{"compound": "CH2CHCHCH2/Rh(100)", "system": "A = 1.16 nm²", "method": "r2SCAN+rVV10//rev-vdW-DF2", "mean adsorption energy per adsorbate at 0.9 per nm² (negative values mean binding) [eV]": -3.12, "mean adsorption energy per adsorbate at 1.7 per nm² (negative values mean binding) [eV]": -3.08, "mean adsorption energy per adsorbate at 2.6 per nm² (negative values mean binding) [eV]": -3.01, "mean adsorption energy per adsorbate at 3.4 per nm² (negative values mean binding) [eV]": -2.91}
{"compound": "non-crystalline In-Ga oxide of metal composition In:Ga = 3:1", "system": "O atom (of a hydroxyl; neighbours Ga at 2.08 Å (which has 6 O), In at 2.14 Å (5 O), Ga at 2.16 Å (5 O); H at 0.992 Å; 0.99 Å from the defect) at interstitial H (charge +1; as a hydroxyl; nearest metals In at 2.6 Å, Ga at 2.6 Å, Ga at 2.7 Å, In at 2.9 Å and In at 2.9 Å), spectral broadening 1 eV, measured ZnO peak used as the energy calibration standard", "method": "r2SCAN with half a core hole", "remark": "such values missed their lab check; a learned potential made the glass", "oxygen K-edge photoabsorption onset (defined by σ reaching 0.25 Mb) [eV]": 533.94, "O K-edge XAS intensity-weighted average energy (IWAE, 528–548 eV) [eV]": 540.20, "energy position of peak 1 of 4 in the O K-edge X-ray absorption near-edge structure [eV]": 536.3, "O K-edge absorption peak energy (2nd of 4 peaks) [eV]": 538.5, "O K-edge XANES peak position (peak 3 of 4) [eV]": 540.3, "O K-edge XAS peak position (4th of 4 peaks) [eV]": 544.2}
{"compound": "alpha-Al2O3", "system": "Si-on-Al substitution neighboring a Zr-on-Al substitution (SiAl–ZrAl), in the q = 0 charge state", "method": "DFT (r2SCAN)", "O Bader charge averaged over 3 atoms located 1.9 Å from the center of the defect [e]": -1.53, "O Bader charge averaged over 3 atoms located 2.5 Å from the center of the defect [e]": -1.68, "Al Bader charge averaged over 2 atoms located 2.9 Å from the center of the defect [e]": 2.51, "O Bader charge averaged over 3 atoms located 3.1 Å from the center of the defect [e]": -1.61, "Al Bader charge averaged over 3 atoms located 3.1 Å from the center of the defect [e]": 2.50}
{"compound": "uncovered amorphous InGaZnO4 surface", "system": "one impact of a neutral 25 eV Ar atom, at normal incidence, lateral offsets 1.57 Å from Ga (1.9 Å down from the top) and 1.76 Å from O (2.2 Å down from the top), surface at 0 K", "method": "r2SCAN molecular dynamics", "remark": "one trajectory, not a mean; a learned potential made the glass", "kinetic energy of the remaining atoms at the end of the simulation (280 fs) [eV]": 8.15, "final potential energy gain after 280 fs [eV]": 12.07, "final energy loss to the surrounding solid through damping after 280 fs [eV]": 4.29}
{"compound": "the reaction Hf(CH3O)(MeCp)2(NH2)* → Hf(MeCp)2(NH2)* + CH3O* on Hf/N-terminated HfN(100)", "method": "r2SCAN+rVV10//rev-vdW-DF2", "remark": "the same calculation in rev-vdW-DF2 missed its lab check", "forward barrier Ea,fwd, referenced to the adsorbed reactant [eV]": 1.26}
{"compound": "a free-standing (-111) film of 6 cation layers cut from monoclinic (P21/c) HfO2", "system": "with 2 H2O taken up on each face, doped with 2 La for Hf and 1 O vacancy per 44 Å² cell, dopants in the outermost cation layer", "method": "r2SCAN+rVV10", "remark": "not checked against measurements; includes a lasting rearrangement of the host; sensitive to the arrangement of H; the k-mesh can miss a band edge", "IP (surface near the dopants) [eV]": 6.26, "IP (far surface) [eV]": 6.55, "dopant-side electron affinity [eV]": 1.62, "electron affinity (E_vac − EC), far face [eV]": 1.92, "calculated bandgap energy (counting any surface states) [eV]": 4.64}
{"compound": "tetragonal MoSi2(110) ∥ Ru(0001) coincidence interface with Sb on an Si site", "system": "occupying the Si lattice site 1.2 Å from the boundary plane, 1.24 nm² of interface per impurity atom, 7:19 surface cell coincidence, in-plane misorientation 4.2°, Ru slab strained by 1.6% and 1.3%", "method": "DFT (r2SCAN)", "remark": "not checked against measurements; an idealized interface, with no sites tried inside the Ru", "E_seg relative to a substitutional site in bulk MoSi2 (negative if bound) [eV]": -0.35}
{"compound": "the reaction CH3* → CH2* + H* on Si-terminated NbSi2(10-12) precovered with 7.8 CH3 per nm²", "system": "1.53 nm² cell", "method": "harmonic transition-state theory on rev-vdW-DF2", "remark": "this method missed its lab check on clean surfaces' barriers; the surface itself rearranges; an adsorbed state may be short-lived; the layer rearranges into a higher form than its reference, and a lower one may exist; may include a further rebuilding of the surface", "lg(k_rev/s⁻¹) at 300 °C, site-normalised, unit coverages": 7.3}
{"compound": "Al(hfac)I2 adsorbed on Al/Cu-terminated θ-CuAl2(101)", "system": "hfac: hexafluoroacetylacetonate", "method": "rev-vdW-DF2", "remark": "this method missed its lab check; some starts fell apart, so it may be short-lived", "adsorbate binding energy (negative = attractive) [eV]": -1.88, "E_f vs. Al(s), HI(g), H2O(g), CH4(g), HF(g) and H2(g) [eV]": 4.22}
{"compound": "HF/HCl attack on the Si–O bond of Si(NH2)3–OSiH3 (SiON cluster model) in water", "system": "explicit solvation by 3 extra waters, 1 molar etchant in preassociated form, associative channel", "method": "ωB97M-V/SMD//B3LYP-D4", "remark": "this method missed its lab check; probably overstates the barrier, as another protonated group would leave first", "Δ‡G at 25 °C (greatest increase from the reactants or any preceding local minimum, counting those off the path) [kJ/mol]": 102.1, "log10(k_Eyring/s⁻¹) per bond at 25 °C with 1 mol/L pre-associated etchant": -5.1}
{"compound": "NiSi2", "space_group": "#225", "system": "Zn in solid solution, chemical potentials bounded by the elemental phases or spontaneous vacancy formation, competing compounds not considered", "method": "PBEsol on r2SCAN geometries", "remark": "not checked against measurements", "activation energy for interstitial diffusion at equilibrium under Ni-rich conditions, referenced to the most stable site [eV]": 5.37, "activation energy for interstitial diffusion at equilibrium under Si-rich conditions, referenced to the most stable site [eV]": 4.69}
{"compound": "beta-Si3N4", "space_group": "P63/m", "system": "Hf on Si's site next to P on Si's site, charge -1, atom: Hf with 5 N at 2.01 to 2.30 Å, part of the defect", "method": "HSE06 ΔSCF on r2SCAN geometries", "remark": "such values missed their lab check, which had only other elements; the frozen core may make Hf's shifts 10 to 20% too large", "Hf 4f core-level binding energy shift relative to substitutional Hf on the Si site in charge state 0 [eV]": -0.07}
{"compound": "α-cristobalite SiO2(101) with 4.9 NH2 per nm²", "system": "reaction N-H* + BCl3 → N-BCl2* + HCl (first ligand exchange), 1.63 nm² cell", "method": "RPBE//r2SCAN+rVV10", "remark": "not checked against measurements; the surface is metastable, as it has a lower form", "reactant Ead (negative for exothermic adsorption) [eV]": -0.69, "E_rxn (non-interacting reactants to non-interacting products) [eV]": -0.20, "ΔE_rxn (separated reactants → separated products, best site found) [eV]": -0.29, "E(adsorbed products before desorption) − E(separated reactants) [eV]": -0.37, "E_des of the gas-phase product [eV]": 0.17}
{"compound": "distorted form of the adsorbate-free c-TaN(100) surface", "system": "W atom (in C12H30N4W; bonded to 4 N, and to N of the surface) of reacted W(NtBu)2(NMe2)2 (split into C10H24N3W (on N and Ta) and C2H6N (on Ta)), adsorbed at a surface density of 0.65 × 10¹⁴ per cm²", "method": "r2SCAN+rVV10", "remark": "the thin slab distorts; the surface is metastable, as it has a lower form; other products may be lower", "smallest bond length d(W–N) [Å]": 1.98, "W-N bond length (max) [Å]": 2.54, "length of the W-N bond to the substrate [Å]": 2.22, "height above the topmost non-hydrogen atom of the adsorbate-free surface [Å]": 1.6}
{"compound": "amorphous In-Ga-Zn oxide (In:Ga:Zn = 3:1:1)", "system": "O atom (bonded to 2 In and 1 Ga at 1.91 to 2.28 Å), defect-free, quenched sample 7", "method": "r2SCAN with semicore states", "remark": "such values missed their lab check; a learned potential made the glass", "¹⁷O C_Q [MHz]": 4.98}
{"compound": "TiN(111)/orthorhombic Hf0.5Zr0.5O2/TiN(111) stack with 5.6 additional O atoms per nm²", "system": "added F atom (bonded to 5 Ti at 2.06 to 2.52 Å; 1.6 Å into the electrode from the electrode's outer plane that the polarization points towards) at interstitial F (1.6 Å into the electrode from the electrode's outer plane that the polarization points towards) in a stack", "method": "DFT (r2SCAN)", "remark": "one small model of the interface; the oxide has a head-to-head domain wall; includes a wider rearrangement of the stack; atoms move off their sites; the defect has rebonded away from its first site", "F Bader charge (ground state) [e]": -0.87}
{"compound": "zircon-type HfSiO4", "system": "Ti-on-Hf substitution neighboring an O vacancy defect (TiHf–VO), charge +1, spin 1/2, about Cs symmetry, nucleus: O with 1 Si at 1.62 Å, 1 Ti at 2.07 Å and 1 Hf at 2.29 Å, 2.07 Å from the atom with the most spin, mean of 2 alike", "method": "DD-PBE0 on HSE06 geometries", "¹⁷O isotropic hyperfine coupling constant [MHz]": 5.11, "uniaxial hyperfine constant b of the oxygen-17 nucleus (A∥ = a + 2b) [MHz]": -0.59, "Voronoi spin population of the atom [electrons]": 0.004}
{"compound": "bare Cu(111)", "system": "O atom (bonded to C and P; one of 3 alike) of intact adsorbed PO(OMe)3, coverage 1.14 per nm²", "method": "PBEsol ΔSCF on r2SCAN+rVV10 geometries", "remark": "its lab check passed, but had no case like this; the hole is probably overscreened in this small cell; a charge-transfer final state, so the main line may lie higher", "BE(O 1s) relative to the Fermi edge with single-line experimental calibration [eV]": 534.22}
{"compound": "clean Ru(0001) surface", "system": "surface Ru atom (bonded to 9 Ru, and to O of the adsorbate; 0.1 Å above the adsorbate-free surface's top heavy atom; one of 2 alike) beside intact adsorbed (3-aminopropyl)triethoxysilane, adsorbed at a surface density of 0.63 × 10¹⁴ per cm²", "method": "r2SCAN+rVV10", "shortest Ru–Ru bond [Å]": 2.59, "largest bond length d(Ru–Ru) [Å]": 2.76, "Ru(surface)-O(adsorbate) bond distance [Å]": 2.31}
{"compound": "amorphous indium gallium zinc oxide with an atomic ratio of In:Ga:Zn = 3:1:2", "system": "In atom (bonded to 5 O and 1 H; to 6 O without the defect; 2.28 Å from the defect) at an O vacancy holding two H (charge +2; as one H on metal and a hydroxyl; the missing O was bonded to 4 In; nearest metals In at 2.1 Å, In at 2.3 Å, In at 2.3 Å, In at 2.6 Å and Ga at 3.5 Å)", "method": "LAK on r2SCAN geometries", "remark": "such values missed their lab check, which had only other elements; a learned potential made the glass", "QCC C_Q for In-115 [MHz]": -147}
{"compound": "gaseous AlCl(PH3)", "system": "name: chloro(phosphine)aluminium", "method": "binary-encounter-Bethe (BEB) theory on G0W0 levels//ωB97X-D3(BJ)", "remark": "not checked against measurements", "electron kinetic energy at the ionisation cross-section peak (E_peak) [eV]": 56}
{"compound": "amorphous HfO2 with 6.7 F per nm²", "system": "surface Hf atom (bonded to 3 O and 4 F, and to O of the adsorbate; 2.7 Å below the adsorbate-free surface's top heavy atom) beside intact adsorbed N2O, coverage 0.84 per nm²", "method": "r2SCAN+rVV10", "remark": "one small patch, and a learned potential made the glass; the surface is metastable, as it has a lower form", "smallest bond length d(Hf–O) [Å]": 1.97, "Hf-O bond length (max) [Å]": 2.03, "smallest bond length d(Hf–F) [Å]": 2.19, "Hf-F bond length (max) [Å]": 2.56, "Hf(surface)-O(adsorbate) bond distance [Å]": 2.43}
{"compound": "gaseous NbCl4(OtBu)", "system": "name: (tert-butoxo)tetrachloroniobium", "method": "r2SCAN-D4//ωB97X-D3(BJ)", "remark": "not checked against measurements; the ion is at best metastable", "IE_ad [eV]": 9.22}
{"compound": "aqueous etch step in which water breaks the Si-O bond of the Ga-silicate cluster SiF3-OGa(OH)2(H2O) with the aid of H3PO4", "system": "with 3 extra explicit water molecules and 1 M etchant, via an associative route", "method": "ωB97M-V/C-PCM//B3LYP-D4", "remark": "this method missed its lab check; the change with temperature is unreliable; the vibrations don't confirm a saddle; the metal has fewer neighbors than in many solids, so may react far more easily than its film; the metal may hold too few waters; forms with a further bridge, which can be much lower, were left out", "per-bond log10 TST rate (rate in s⁻¹) for 1 M etchant at T = 80 °C": 7.2, "per-bond log10 TST rate (rate in s⁻¹) for 1 M etchant at T = 160 °C": 7.2}
{"compound": "reaction Ni(tmeda)(C2H4)Cl* → Ni(tmeda)Cl* + C2H4* on Ni(111)", "system": "tmeda: tetramethylethylenediamine", "method": "RPBE//rev-vdW-DF2", "remark": "this method puts whole depositions too far uphill", "ΔrE for separately adsorbed species [eV]": -1.12}
{"compound": "gas-phase dissociative ionization e⁻ + SiCl2(NHtBu) → SiCl(NHtBu)⁺ + Cl + 2 e⁻", "method": "CCSD(T)//ωB97X-D3(BJ)", "remark": "not checked against measurements", "reaction threshold energy from thermochemistry at 0 K [eV]": 11.12}
{"compound": "a Ga vacancy near the interface of SiO2 on the polar faces of Al0.25Ga0.75N", "system": "5.8 Å into the Al0.25Ga0.75N from interface 1, the metal face, (0001), of Al0.25Ga0.75N against SiO2, at a site bonded to 4 N", "method": "DFT (r2SCAN)", "remark": "one site in one model; a metastable level in HSE06; the defect moves or rebonds away from this site; not converged with the cell's size; a broken-symmetry spin state; the same calculation in HSE06 missed its lab check", "(+2/+1) charge transition level above the VBM of Al0.25Ga0.75N [eV]": 0.41}
{"compound": "V_N–F pair near the Al2O3/Al0.25Ga0.75N(0001) heterointerface", "system": "4.0 Å deep in Al0.25Ga0.75N, interface 1, Ga-face (0001) Al0.25Ga0.75N/Al2O3", "method": "HISS", "remark": "one site in one model; a metastable level in HSE06; the same calculation in HSE06 missed its lab check", "(+2/+1) charge transition level above the VBM of Al0.25Ga0.75N [eV]": 3.29, "(+1/0) charge transition level above the VBM of Al0.25Ga0.75N [eV]": 2.68}
{"compound": "antipolar Pbca ZrO2 co-doped with 3.12% Y and 3.12% Gd on the cation sublattice and charge-compensated by 1.56% vacancies on the O sublattice", "system": "unstressed, disorder represented by a single Zr30YGdO63 quasirandom cell", "method": "HSE06 on r2SCAN+rVV10 geometries", "remark": "not checked against measurements", "energy relative to the polar orthorhombic Pca2_1 phase [meV per formula unit]": -2.8}
{"compound": "one O2 molecule on free-standing graphene with a divacancy whose 4 rim atoms are replaced by O", "method": "rev-vdW-DF2 on r2SCAN+rVV10 geometries", "remark": "r2SCAN+rVV10 missed its lab check on the few such cases measured; may not be converged; one such state, which may not be the lowest", "ΔE_chem vs free gas [eV]": 0.20}
{"compound": "R3m InGaZnO4 with 11.1% of the Ga atoms replaced by Y (1.4×10²¹ cm⁻³)", "system": "crystal with separate Ga and Zn layers, neutral dopants in a periodic supercell, undoped r2SCAN lattice parameters, without SOC", "method": "HSE06 on r2SCAN geometries", "remark": "not checked against measurements", "cell volume times rms matrix element of the dopant potential between conduction states separated by 0.73 Å⁻¹ and lying 1.51 eV from the band edge [eV Å³]": 51}
{"compound": "Al-terminated Al3Ta(110) surface with one Al atom at 4.0 Å depth replaced by Rh", "method": "RPBE on rescaled rev-vdW-DF2 geometries", "remark": "the same calculation in rev-vdW-DF2 missed its lab check on pure metals", "E_f(Rh_Al) with respect to solid Rh and Al [eV]": 0.62}